First-principles data

At the r²SCAN+rVV10 level, the reaction Ti(NMe2)4 → Ti(NMe2)3* + NMe2* (dissociative adsorption) on pristine Co(0001) surface (in-plane supercell area 0.84 nm²) (remark: crowded by its periodic images) shows a Bader charge on the reacting Co atom in the transition state of 0.19 e, a Bader charge on the reacting Ti atom in the transition state of 1.89 e and a Bader charge on the reacting N atom in the transition state of -1.11 e.